Formula	Symmetry	Functional	Result
orthorhombic Fe2Co4AlGe(011)	Amm2, orthorhombic	r²SCAN	surface energy 2.15 J/m²
monoclinic NiCoIr2O6	P2/m, monoclinic	r2SCAN+U	density 9.60 g/cm³; states at Fermi level 0.257 per eV per atom